Calculated properties

r²SCAN run on rhombohedral In4Ba3O9 (R32) finished: electrons per atom (filled shells, Ba 5p) = 5.9, band centre from the valence band top (filled shells, Ba 5p) = -10.88 eV, electrons per atom (filled shells, In 5s) = 0.6, band centre from the valence band top (filled shells, In 5s) = -4.71 eV, electrons per atom (filled shells, In 5p) = 0.8, band centre from the valence band top (filled shells, In 5p) = -2.77 eV
r²SCAN+U run on tetragonal UPaCo2O8 (I-4m2) finished: electron density of states mass = 3.5 m_e, effective density of conduction states at 300 K = 1.6e+20 per cm³, distance to the next conduction band of its spin = 0.26 eV, distance to the conduction bottom of the other spin = 0.48 eV, hole mass = 2.0 m_e, hole density of states mass = 1.9 m_e